Relaxed structures from a DFT study of Si substituting for Al at the coincidence interface of RuAl(110) with Ti(0001)

They can include metastable forms and reference structures, such as a clean host or a free molecule. Learned potentials proposed many of the starting structures, and made any amorphous part.

A slab (Al59Ru60SiTi72, net moment 21.8 μB), relaxed in r2SCAN with the first 38 atoms held:
192
Lattice="8.9482 4.2182 0 -2.9827 12.6547 0 0 0 32.91" pbc="T T F"
Ti -0.05 1.439 13.501
Ti 7.728 8.187 13.545
Ti 4.975 8.47 13.54
Ti 6.72 10.925 13.5
Ti 3.974 11.203 13.536
Ti 5.659 13.474 13.548
Ti 2.778 13.701 13.467
Ti -0.127 13.909 13.457
Ti 6.041 5.853 13.583
Ti 3.259 6.085 13.623
Ti 0.498 6.358 13.594
Ti 2.273 8.807 13.621
Ti -0.477 9.043 13.622
Ti 1.592 3.727 13.684
Ti 1.17 11.446 13.688
Ti -1.696 11.624 13.747
Ti 4.458 3.516 13.753
Ti 4.365 16.001 13.763
Ru 5.856 7.551 15.637
Ru 5.816 11.782 15.647
Ru -0.094 3.385 15.675
Ru -0.136 7.584 15.672
Ru 2.866 7.565 15.673
Ru 2.815 11.728 15.696
Ru 5.859 3.344 15.783
Ru 2.894 3.369 15.753
Ru -0.166 11.747 15.761
Ru 5.826 15.987 15.783
Al 1.38 1.241 15.922
Al 1.354 13.876 15.913
Al 4.407 5.44 16.011
Al 7.379 5.45 15.969
Al 1.424 5.458 16.01
Al -1.681 9.682 16.003
Al 1.304 9.677 16.021
Al 4.324 9.673 15.977
Al 7.343 9.678 15.965
Al 4.301 13.88 15.953
Ti 1.514 2.215 6.513
Ti 0.363 4.781 6.55
Ti 7.643 6.653 6.511
Ti 4.827 6.883 6.529
Ti 2.02 7.128 6.534
Ti -0.788 7.369 6.514
Ti 6.491 9.225 6.526
Ti 3.679 9.457 6.524
Ti 0.878 9.704 6.536
Ti -1.932 9.944 6.521
Ti 5.335 11.822 6.498
Ti 2.507 12.054 6.509
Ti -0.309 12.28 6.54
Ti 4.187 14.402 6.514
Ti 1.354 14.641 6.52
Ti 5.997 4.298 6.556
Ti 3.18 4.544 6.56
Ti 5.828 16.718 6.557
Ti 6.707 10.845 8.741
Ti 3.887 11.08 8.738
Ti 5.563 13.435 8.744
Ti 2.743 13.666 8.739
Ti 0.076 1.474 8.752
Ti 4.549 3.587 8.814
Ti 1.736 3.807 8.802
Ti 6.202 5.92 8.765
Ti 3.379 6.158 8.786
Ti 0.569 6.393 8.777
Ti 7.865 8.253 8.779
Ti 5.05 8.494 8.781
Ti 2.236 8.732 8.795
Ti -0.575 8.973 8.777
Ti 1.072 11.316 8.78
Ti -1.747 11.542 8.807
Ti -0.087 13.898 8.751
Ti 4.378 16.002 8.816
Ti 1.461 2.2 11.225
Ti 7.578 6.622 11.223
Ti 4.793 6.871 11.242
Ti -0.788 7.393 11.222
Ti 6.477 9.265 11.24
Ti 3.677 9.512 11.231
Ti 5.326 11.85 11.19
Ti 2.502 12.055 11.225
Ti 4.212 14.4 11.23
Ti 1.351 14.634 11.217
Ti 5.973 4.262 11.319
Ti 3.151 4.508 11.321
Ti 0.346 4.779 11.286
Ti 2.004 7.141 11.266
Ti 0.887 9.743 11.263
Ti -1.914 9.949 11.251
Ti -0.303 12.255 11.272
Ti 5.828 16.687 11.3
Al 4.357 7.56 17.949
Al 7.342 7.563 17.947
Al 4.334 11.769 17.949
Ru -0.113 1.239 17.972
Al 1.373 3.343 17.967
Al 4.355 3.336 17.991
Ru -0.125 5.448 17.988
Ru 2.873 5.45 18.01
Ru 5.862 5.454 17.998
Al -1.635 7.553 17.953
Al 1.362 7.557 17.96
Ru -0.148 9.662 18.013
Ru 2.851 9.664 18.001
Ru 5.838 9.665 17.981
Al -1.628 11.776 17.991
Al 1.355 11.771 17.971
Ru -0.127 13.884 17.956
Ru 2.841 13.874 17.965
Ru 5.814 13.876 17.992
Al 4.347 15.992 17.998
Al 1.371 1.228 20.094
Ru -0.124 3.338 20.079
Ru 2.856 3.337 20.088
Ru 5.838 3.335 20.093
Al 1.364 5.45 20.111
Al 4.357 5.449 20.114
Al 7.341 5.448 20.106
Ru -0.135 7.559 20.076
Ru 2.861 7.56 20.075
Ru 5.843 7.559 20.074
Al -1.628 9.661 20.121
Al 1.36 9.661 20.12
Al 4.343 9.663 20.114
Al 7.331 9.666 20.103
Ru -0.131 11.768 20.087
Ru 2.854 11.767 20.081
Ru 5.83 11.771 20.078
Al 1.36 13.88 20.093
Al 4.332 13.879 20.101
Ru 5.838 15.991 20.093
Ru -0.122 1.229 22.21
Al 1.363 3.34 22.192
Al 4.346 3.336 22.195
Ru -0.13 5.447 22.22
Ru 2.857 5.449 22.219
Ru 5.839 5.449 22.214
Al 1.363 7.531 22.158
Al -1.62 7.559 22.189
Al 4.346 7.56 22.187
Al 7.329 7.554 22.188
Ru 5.839 9.665 22.208
Al -1.615 11.769 22.196
Al 1.364 11.798 22.165
Al 4.342 11.769 22.192
Ru -0.129 13.882 22.214
Ru 2.854 13.882 22.216
Ru 5.832 13.881 22.208
Al 4.348 15.993 22.197
Ru -0.1 9.662 22.256
Ru 2.825 9.664 22.255
Al 1.373 1.22 24.308
Ru -0.126 3.339 24.293
Ru 2.855 3.338 24.295
Ru 5.837 3.338 24.295
Al 7.331 5.447 24.31
Al 1.364 5.454 24.322
Al 4.34 5.456 24.31
Ru -0.098 7.598 24.285
Ru 2.824 7.6 24.285
Ru 5.835 7.551 24.291
Al -1.666 9.664 24.308
Si 1.362 9.663 24.281
Al 4.391 9.663 24.308
Al 7.332 9.673 24.315
Ru -0.098 11.729 24.289
Ru 2.823 11.728 24.288
Ru 5.836 11.773 24.291
Al 1.363 13.876 24.319
Al 4.341 13.874 24.313
Ru 5.841 15.997 24.295
Ru -0.059 9.663 26.322
Ru 2.784 9.664 26.322
Ru -0.117 1.228 26.401
Al 4.351 3.321 26.383
Al 1.359 3.354 26.382
Ru -0.148 5.444 26.405
Ru 2.876 5.441 26.407
Ru 5.829 5.447 26.402
Al 1.364 7.492 26.4
Al 7.324 7.545 26.376
Al -1.608 7.572 26.368
Al 4.335 7.574 26.37
Ru 5.842 9.667 26.41
Al -1.608 11.753 26.375
Al 1.362 11.835 26.404
Al 4.333 11.755 26.37
Ru -0.149 13.888 26.405
Ru 2.873 13.885 26.404
Ru 5.831 13.878 26.41
Al 4.352 16.002 26.38

A slab (Al59Ru60SiTi72, net moment 23.7 μB), relaxed in r2SCAN with the first 38 atoms held:
192
Lattice="8.9482 4.2182 0 -2.9827 12.6547 0 0 0 32.91" pbc="T T F"
Ti -0.05 1.439 13.501
Ti 7.728 8.187 13.545
Ti 4.975 8.47 13.54
Ti 6.72 10.925 13.5
Ti 3.974 11.203 13.536
Ti 5.659 13.474 13.548
Ti 2.778 13.701 13.467
Ti -0.127 13.909 13.457
Ti 6.041 5.853 13.583
Ti 3.259 6.085 13.623
Ti 0.498 6.358 13.594
Ti 2.273 8.807 13.621
Ti -0.477 9.043 13.622
Ti 1.592 3.727 13.684
Ti 1.17 11.446 13.688
Ti -1.696 11.624 13.747
Ti 4.458 3.516 13.753
Ti 4.365 16.001 13.763
Ru 5.856 7.551 15.637
Ru 5.816 11.782 15.647
Ru -0.094 3.385 15.675
Ru -0.136 7.584 15.672
Ru 2.866 7.565 15.673
Ru 2.815 11.728 15.696
Ru 5.859 3.344 15.783
Ru 2.894 3.369 15.753
Ru -0.166 11.747 15.761
Ru 5.826 15.987 15.783
Al 1.38 1.241 15.922
Al 1.354 13.876 15.913
Al 4.407 5.44 16.011
Al 7.379 5.45 15.969
Al 1.424 5.458 16.01
Al -1.681 9.682 16.003
Al 1.304 9.677 16.021
Al 4.324 9.673 15.977
Al 7.343 9.678 15.965
Al 4.301 13.88 15.953
Si -0.033 4.124 4.822
Ti 1.422 2.309 6.343
Ti 6.674 9.171 6.322
Ti 7.636 6.675 6.379
Ti -0.722 7.333 6.422
Ti 5.971 4.282 6.538
Ti 3.073 4.509 6.47
Ti 2.041 7.155 6.484
Ti 3.753 9.49 6.481
Ti -1.924 9.949 6.494
Ti 5.394 11.788 6.536
Ti 2.529 12.053 6.495
Ti -0.318 12.291 6.521
Ti 4.192 14.389 6.512
Ti 1.323 14.653 6.549
Ti 4.822 6.849 6.591
Ti 0.908 9.708 6.566
Ti 5.819 16.743 6.603
Ti 0.399 4.836 7.045
Ti 0.095 1.562 8.725
Ti 5.079 8.558 8.72
Ti -0.604 8.973 8.748
Ti 6.793 10.767 8.683
Ti 3.884 11.097 8.74
Ti 5.577 13.435 8.741
Ti 2.738 13.667 8.733
Ti -0.145 13.885 8.722
Ti 4.562 3.634 8.803
Ti 6.247 5.873 8.765
Ti 3.307 6.105 8.759
Ti 2.315 8.745 8.768
Ti 1.073 11.348 8.768
Ti -1.741 11.533 8.803
Ti 4.364 15.992 8.813
Ti 1.846 3.743 8.946
Ti 0.613 6.556 8.925
Ti 7.746 8.177 8.921
Ti 1.455 2.169 11.223
Ti 7.583 6.585 11.231
Ti 4.812 6.884 11.223
Ti -0.807 7.409 11.221
Ti 6.464 9.278 11.228
Ti 3.682 9.52 11.238
Ti 0.894 9.728 11.244
Ti 5.337 11.85 11.187
Ti 2.505 12.056 11.222
Ti 4.212 14.39 11.225
Ti 1.336 14.64 11.204
Ti 5.974 4.246 11.328
Ti 3.177 4.52 11.327
Ti 0.352 4.781 11.296
Ti 2.033 7.161 11.281
Ti -1.91 9.962 11.254
Ti -0.295 12.246 11.271
Ti 5.83 16.685 11.3
Ru -0.113 1.239 17.969
Al 1.37 3.342 17.971
Al 4.354 3.336 17.995
Ru -0.125 5.447 17.986
Ru 2.873 5.449 18.007
Ru 5.862 5.455 17.995
Al -1.633 7.553 17.958
Al 1.363 7.557 17.966
Al 4.359 7.56 17.956
Al 7.342 7.562 17.957
Ru -0.149 9.662 18.013
Ru 2.851 9.663 17.999
Ru 5.84 9.664 17.977
Al -1.629 11.775 17.995
Al 1.355 11.771 17.971
Al 4.334 11.769 17.953
Ru -0.126 13.885 17.954
Ru 2.841 13.874 17.967
Ru 5.813 13.875 17.993
Al 4.347 15.992 18.002
Al 1.374 1.227 20.084
Ru -0.122 3.338 20.094
Ru 2.851 3.336 20.098
Ru 5.837 3.337 20.096
Al 1.368 5.45 20.098
Al 4.354 5.448 20.103
Al 7.341 5.45 20.105
Ru -0.131 7.552 20.081
Ru 2.864 7.557 20.087
Ru 5.842 7.558 20.089
Al -1.634 9.66 20.118
Al 1.358 9.658 20.114
Al 4.344 9.663 20.098
Al 7.329 9.663 20.103
Ru -0.126 11.771 20.09
Ru 2.849 11.772 20.084
Ru 5.83 11.769 20.078
Al 1.361 13.884 20.093
Al 4.335 13.881 20.107
Ru 5.837 15.993 20.093
Ru -0.106 1.243 22.198
Al 1.352 3.339 22.236
Al 4.341 3.337 22.203
Ru -0.11 5.434 22.2
Ru 2.857 5.448 22.204
Ru 5.824 5.462 22.201
Al -1.624 7.552 22.182
Al 1.369 7.556 22.194
Al 4.361 7.555 22.23
Al 7.331 7.556 22.215
Ru -0.13 9.662 22.221
Ru 2.855 9.663 22.212
Ru 5.82 9.65 22.201
Al -1.618 11.772 22.195
Al 1.363 11.773 22.197
Al 4.343 11.774 22.19
Ru -0.128 13.883 22.206
Ru 2.851 13.882 22.216
Ru 5.833 13.881 22.223
Al 4.347 15.994 22.192
Al 7.331 5.396 24.177
Al 7.33 9.716 24.178
Al 1.392 1.217 24.304
Ru 2.845 3.332 24.314
Ru 5.831 3.34 24.297
Al 4.314 5.437 24.304
Al 1.398 5.457 24.304
Ru -0.122 7.552 24.292
Ru 2.865 7.562 24.31
Al -1.623 9.662 24.322
Al 1.366 9.66 24.319
Al 4.319 9.674 24.306
Ru -0.129 11.766 24.302
Ru 2.853 11.779 24.301
Ru 5.83 11.77 24.296
Al 1.359 13.886 24.316
Al 4.344 13.883 24.32
Ru 5.843 15.994 24.299
Ru -0.178 3.339 24.491
Ru 5.891 7.556 24.489
Ru -0.26 1.346 26.292
Ru -0.25 5.32 26.291
Ru 5.962 5.573 26.291
Al -1.613 7.589 26.345
Ru 5.971 9.546 26.293
Al 4.338 15.957 26.349
Al 4.398 3.381 26.379
Ru 2.855 5.447 26.431
Al 1.311 7.511 26.374
Ru -0.134 9.685 26.414
Ru 2.828 9.66 26.421
Al 4.382 11.712 26.384
Al -1.656 11.833 26.386
Al 1.362 11.772 26.382
Ru -0.101 13.885 26.419
Ru 2.858 13.859 26.413
Ru 5.836 13.882 26.418
Al 1.475 3.325 26.48
Al 4.237 7.567 26.476
